Calculated properties

ordered Ge₀.₅Si₂.₅N₄ (I4̄, no. 82), neutral V_{Si} center (site 1 of 2), 28-atom supercell by DFT (PBE) => average outward relaxation of the first-neighbor shell around the defect 0.121 angstrom, max. displacement of host atoms 0.197 angstrom
ilmenite-type zinc metagermanate (R3̄, no. 148), neutral V_{Zn} center, 40-atom supercell by DFT (PBEsol) => average outward relaxation of the first-neighbor shell around the defect 0.062 angstrom, max. displacement of host atoms 0.180 angstrom
ordered Mg₀.₇₅Cd₀.₁₂₅Zn₀.₁₂₅O (P4/mmm, no. 123), neutral V_{Mg} center (site 1 of 3), 32-atom supercell by DFT (PBEsol) => average outward relaxation of the first-neighbor shell around the defect 0.142 angstrom, max. displacement of host atoms 0.216 angstrom
ordered Mg₀.₅Cd₀.₅Te (R3m, no. 160), neutral V_{Te} center (next to 3 Cd and 1 Mg), 28-atom supercell by DFT (PBE) => average outward relaxation of the first-neighbor shell around the defect -0.130 angstrom, max. displacement of host atoms 0.919 angstrom
TaNb2VC3 (R3m), neutral Ta vacancy, 28-atom cell by DFT (PBE) => average outward relaxation of the first-neighbor shell around the defect 0.049 angstrom, max. displacement of host atoms 0.098 angstrom
titanium iridium silicide Ti₃IrSi₄ (Pm, no. 6), neutral V_{Si} center (site 2 of 4), 32-atom supercell by DFT (r2SCAN) => average outward relaxation of the first-neighbor shell around the defect -0.005 angstrom, max. displacement of host atoms 0.157 angstrom
ordered In₀.₈Al₀.₂As (Cm, no. 8), neutral V_{In} center (site 2 of 4), 30-atom supercell by DFT (r2SCAN) => average outward relaxation of the first-neighbor shell around the defect -0.290 angstrom, max. displacement of host atoms 0.331 angstrom
intermetallic RuCuAl₄ (R3̄m, no. 166), neutral V_{Ru} center, 24-atom supercell by DFT (PBE) => average outward relaxation of the first-neighbor shell around the defect 0.011 angstrom, max. displacement of host atoms 0.023 angstrom
TiMoS₃Se (P3m1, no. 156), neutral Se_{S} center (site 2 of 3), 24-atom supercell by r2SCAN+D3(BJ) => average outward relaxation of the first-neighbor shell around the defect 0.029 angstrom, max. displacement of host atoms 0.041 angstrom
ordered Al₀.₄In₀.₄Ga₀.₂P (Pm, no. 6), neutral Al_{P} center (site 6 of 10), 40-atom supercell by DFT (PBE) => average outward relaxation of the first-neighbor shell around the defect 0.107 angstrom, max. displacement of host atoms 0.238 angstrom
yttrium scandium gallium nitride Y₃Sc₂GaN₆ (P3m1, no. 156), neutral Ga_{Sc} center (site 1 of 2), 36-atom supercell by DFT (PBEsol) => average outward relaxation of the first-neighbor shell around the defect -0.046 angstrom, max. displacement of host atoms 0.117 angstrom
InGaAlSb₂As (Pm, no. 6), neutral Sb_{Ga} center (site 1 of 2), 24-atom supercell by DFT (r2SCAN) => average outward relaxation of the first-neighbor shell around the defect 0.231 angstrom, max. displacement of host atoms 0.376 angstrom
ordered SnSSe₀.₅Te₀.₅ (P1, no. 1), neutral V_{Se} center (site 1 of 2), 24-atom supercell by rVV10 => average outward relaxation of the first-neighbor shell around the defect 0.020 angstrom, max. displacement of host atoms 0.556 angstrom
tantalum niobium oxide TaNbO₅ (P2/m, no. 10), neutral V_{O} center (site 6 of 6), 28-atom supercell by DFT (PBEsol) => average outward relaxation of the first-neighbor shell around the defect 0.456 angstrom, max. displacement of host atoms 0.467 angstrom
ordered HfGe₀.₅Si₀.₅O₄ (I4̄, no. 82), neutral V_{Hf} center (site 2 of 2), 24-atom supercell by DFT (PBEsol) => average outward relaxation of the first-neighbor shell around the defect 0.196 angstrom, max. displacement of host atoms 0.558 angstrom
ordered In₀.₆Ga₀.₄P₀.₆As₀.₄ (Imm2, no. 44), neutral V_{Ga} center (next to 4 P), 30-atom supercell by DFT-LDA => average outward relaxation of the first-neighbor shell around the defect -0.145 angstrom, max. displacement of host atoms 0.205 angstrom
intermetallic Li₃Ga₂ (R3̄m, no. 166), neutral Li_{Ga} center, 35-atom supercell by DFT (PBEsol) => average outward relaxation of the first-neighbor shell around the defect 0.020 angstrom, max. displacement of host atoms 0.071 angstrom
NbWS3Te (P3m1), neutral Te vacancy, under +0.8% of biaxial strain in the (0001) plane (on the ordered crystal's own axes), 24-atom cell by rev-vdW-DF2 => average outward relaxation of the first-neighbor shell around the defect -0.085 angstrom, max. displacement of host atoms 0.110 angstrom
Cd3Zn3S5Se (P3m1), neutral Zn vacancy (next to 3 S and 1 Se), 36-atom cell by DFT (PBEsol) => average outward relaxation of the first-neighbor shell around the defect 0.007 angstrom, max. displacement of host atoms 0.229 angstrom
CdHgTe2 (P3m1), neutral Te vacancy (next to 1 Cd and 3 Hg), 36-atom cell by DFT (r2SCAN) => average outward relaxation of the first-neighbor shell around the defect -0.396 angstrom, max. displacement of host atoms 0.857 angstrom
tantalum tungsten molybdenum silicide TaWMoSi₆ (Cm, no. 8), neutral Ta_{Si} center (next to 3 Mo, 5 Si and 2 Ta), 27-atom supercell by DFT (r2SCAN) => average outward relaxation of the first-neighbor shell around the defect 0.052 angstrom, max. displacement of host atoms 0.087 angstrom
ZnSiO3 (Cm), neutral Si vacancy (4-fold site), 30-atom cell by DFT (PBEsol) => average outward relaxation of the first-neighbor shell around the defect 0.377 angstrom, max. displacement of host atoms 0.641 angstrom
Ce2ZrS6 (P-3m1), neutral Ce vacancy, 36-atom cell by DFT (PBEsol) => average outward relaxation of the first-neighbor shell around the defect 0.106 angstrom, max. displacement of host atoms 0.433 angstrom
SnCdSeTe (R3m, no. 160), neutral Sn_{Te} center, 28-atom supercell by DFT (PBE) => average outward relaxation of the first-neighbor shell around the defect -0.054 angstrom, max. displacement of host atoms 0.350 angstrom